First-principles data

Formula & Case & Method & Remark & ¹⁷O NMR quadrupolar coupling parameter C_Q [MHz] \\
\hline
amorphous InGaZnO4 of low density (5.24 g/cm³) & O atom (bonded to 3 In at 2.08 to 2.26 Å), defect-free, quenched sample 5 & HSE06 on r2SCAN geometries & such values missed their lab check; a learned potential made the glass & -2.42 \\